Simulation summary

Crystal, Space group, Functional, d-state share of the valence band edge calculated with PBEsol+U+V [%], Average linear-response Hubbard U [eV], Mean extended Hubbard parameter V for metal–ligand pairs (linear response) [eV]
tavorite iron(III) sulfate fluoride, C2/c, PBEsol+U+V, 2, 6.82, 1.59